Computed values

monoclinic HfO2 (P2_1/c), Sr–vacancy defect pair (Sr_Hf–V_O), charge +1, spin 1/2, on the O site with 3 Hf at a mean 2.08 Å, about C1 symmetry, nucleus: Hf with 7 O at 2.04 to 2.26 Å, 2.21 Å from the atom with the most spin by PBEsol on HSE06 geometries (remark: this charge is never the stable one; the isotropic part lacks core polarization) → isotropic hyperfine coupling constant of ¹⁷⁷Hf -9.96 MHz, dipolar ¹⁷⁷Hf hyperfine coupling constant T (A∥ = a_iso + 2T) 0.27 MHz